α-Al2O3 [R-3c], Hf on Al's site next to a vacancy of O, charge -1, spin 1, about C1 symmetry / DD-PBE0 on HSE06 geometries (remark: the ground state is unsure) / net spin on all the Al atoms: 0.52 electrons / net spin on all the Hf atoms: 0.98 electrons / net spin on all the O atoms: 0.50 electrons
wurtzite aluminum nitride [P63mc, no. 186], Ca substitutional on Al neighboring a Ga substitutional on Al, charge +1, spin 1, about C1 symmetry / r²SCAN on HSE06 geometries / net spin on all the Al atoms: -0.01 electrons / net spin on all the Ca atoms: 0.10 electrons / net spin on all the Ga atoms: -0.01 electrons / net spin on all the N atoms: 1.92 electrons
HfZrO4 [Pc], Al on Zr's site next to F on O's site, polar orthorhombic phase, Hf and Zr in alternate (001) planes, charge -1, spin 1/2, on the O site with 1 Hf and 2 Zr at a mean 2.11 Å, about C1 symmetry / HSE06 / net spin on all the Al atoms: 0.00 electrons / net spin on all the F atoms: 0.05 electrons / net spin on all the Hf atoms: 0.15 electrons / net spin on all the O atoms: 0.27 electrons / net spin on all the Zr atoms: 0.53 electrons